- monoclinic HgBeS2 [Cm, #8]: PBEsol+U conduction-band effective mass 0.18 m0
- ZrNiCu [I4mm]: HSE06 calculated energy gap 0.00 eV
- tetragonal V3NbRu2 [P4/mmm, #123]: HSE06 density of states within about 0.2 eV of the Fermi energy 0.715 states/eV per atom
- monoclinic Sn3S4Se2 [C2/m, #12], -4.5% uniaxial strain along [010], other dimensions held: LDA strain energy 20.81 meV atom⁻¹, stress along the uniaxial loading direction (positive for tension) -6.913 GPa
- cubic BaSrOsH6 [F-43m, #216]: MS1 calculated energy gap 2.42 eV
- trigonal Mg3Mn3Se4Te2 [P3m1, #156], on the lattice of Mg3Zn3Se4Te2: mTASK largest atomic spin magnetic moment 4.615 μ_B
- tetragonal Sr4MgS5 [I4/mmm, #139]: r²SCAN calculated energy gap 2.73 eV
- MgRh2In [R-3m]: r²SCAN volume 15.6 Å³ per atom
- rhombohedral Hf2GaC [R-3m, #166], +1.5% uniaxial strain along [11-20]: PBEsol (remark: without LO-TO splitting) highest Γ-point phonon frequency 609 cm⁻¹
- CsHg4P2As [P4/mmm]: PBEsol E_form 0.03 eV atom⁻¹
- tetragonal LuBiO2I2 [P4mm, #99]: TASK hole effective mass (harmonic mean over directions) 0.657 m0
- PdCu2Al [F-43m]: HSE06 calculated energy gap 0.00 eV